Simulation summary

trigonal Au2Cu2Sn3Bi (P3m1, no. 156), (11-20) face, 8.6 Å thick layer / LDA (remark: doubtful) / mean density of states in a window of roughly ±0.2 eV centred on EF 0.419 states/eV per atom
tetragonal RuNi2Al3 (P4/mmm, no. 123), (101) face, 8.4 Å thick layer / GGA-PBEsol / E_vac − EF 4.5 eV
tetragonal Cs2TeCl4I2 (I4/mmm, no. 139), (101) face, 18.8 Å thick layer / r²SCAN / calculated band gap 2.1 eV
CsAgTeCl6 (P312) / GGA-PBEsol (remark: doubtful) / orientationally averaged effective hole mass (harmonic average) 4.236 mₑ